Computed values

With r2SCAN on r2SCAN+rVV10 geometries, we obtain for a C atom (bonded to O and Ru of the surface) of reacted CF (split into CO (with O from the slab, on Ru) and F (on Ru)) on O-precovered Ru(0001) (0.25 ML, hcp sites, 2×2) (adsorption density 0.99 nm⁻²) (remark: other products may be lower) a Bader effective charge of carbon in the ground state of 0.93 e, a Bader charge of C with the core hole (hole charge included) of 0.25 e and a number of electrons gained by the adsorbate on core-hole formation from Bader analysis, which overestimates the charge transfer of 1.69. With r2SCAN on r2SCAN+rVV10 geometries, we obtain for a C atom (in C2H6In; bonded to 3 H and In) of the adsorbed product of the step InMe3 → InMe2* + Me* on adsorbate-free Mo(110) (adsorption density 0.89 nm⁻²) (remark: the product may have lower forms; a charge-transfer final state, so the main line may lie higher) a Bader charge of C with the core hole (hole charge included) of -1.18 e and a number of electrons gained by the adsorbate on core-hole formation from Bader analysis, which overestimates the charge transfer of 0.79. Calculations on a C atom (bonded to 3 H and Si; one of 3 alike) of intact adsorbed SiMe3(OMe) on clean NiSi(010) surface (indexed in Pnma with b as the shortest axis) (adsorption density 0.89 nm⁻²) with r2SCAN on r2SCAN+rVV10 geometries (remark: the thin slab distorts; the surface is metastable, as it has a lower form) yield a Bader effective charge of carbon in the ground state of -0.81 e, a Bader charge of C with the core hole (hole charge included) of -1.49 e, a number of electrons gained by the adsorbate on core-hole formation from Bader analysis, which overestimates the charge transfer of 0.31 and an initial-state C 1s CLS range over like atoms (max − min) of 0.21 eV. Calculations on a C atom (in C2H5; bonded to 3 H and C) of reacted ZnEt2 (split into C2H5Zn (on N and Si) and C2H5 (on Si)) on bare (0001) β-Si₃N₄ (adsorption density 0.67 nm⁻²) with r2SCAN on r2SCAN+rVV10 geometries (remark: the surface is metastable, as it has a lower form; other products may be lower) yield a Bader effective charge of carbon in the ground state of 0.00 e, a Bader charge of C with the core hole (hole charge included) of -1.10 e and a number of electrons gained by the adsorbate on core-hole formation from Bader analysis, which overestimates the charge transfer of 0.15. Calculations on C on Si's site next to interstitial H in 4H-SiC [P63mc] (4H polytype, charge -1, on the Si site with 4 C at 1.88 to 1.89 Å, atom: C with 1 H at 1.11 Å and 3 C at 1.62 to 1.63 Å, part of the defect) with DFT-r2SCAN yield a ground-state partial charge on carbon from Bader analysis of -0.15 e. With r2SCAN on r2SCAN+rVV10 geometries, we obtain for a C atom (in C6H18HfN3; bonded to 3 H and N; one of 2 alike) of the adsorbed product of the step O-Hf(NEtMe)3* + NH3 → O-Hf(NH2)(NEtMe)2* + HNEtMe (earlier: Hf(NEtMe)4 binds at O-H and loses NEtMe as HNEtMe) on OH-terminated α-cristobalite SiO₂(101) bearing 4.9 single Si–OH groups per square nanometer (adsorption density 0.61 nm⁻²) (remark: the product may have lower forms) a Bader effective charge of carbon in the ground state of 0.38 e, a Bader charge of C with the core hole (hole charge included) of -0.74 e, a number of electrons gained by the adsorbate on core-hole formation from Bader analysis, which overestimates the charge transfer of 0.09 and an initial-state C 1s CLS range over like atoms (max − min) of 0.32 eV. With r2SCAN (VASP), we obtain for C on In's site at the intrinsic stacking fault on (111) in InSb [F-43m] (charge +1) a Bader charge of C at the site nearest the fault plane of -1.0 e, a d_min(C–Sb) at the site closest to the fault plane of 2.312 Å, a distance of the C atom from its nominal position when occupying the site nearest the fault plane of 0.05 Å, a net atomic charge of C from Bader analysis, far from the fault of -1.0 e, a smallest carbon–antimony separation well away from the fault of 2.323 Å and an off-center displacement of C far from the fault of 0.01 Å. With r2SCAN on r2SCAN+rVV10 geometries, we obtain for a C atom (bonded to 3 H and C; one of 3 alike) of gaseous tris(ethylcyclopentadienyl)yttrium (Y(EtCp)3) (isolated molecular species) a Bader effective charge of carbon in the ground state of 0.09 e, a Bader charge of C with the core hole (hole charge included) of -1.09 e and an initial-state C 1s CLS range over like atoms (max − min) of 0.31 eV.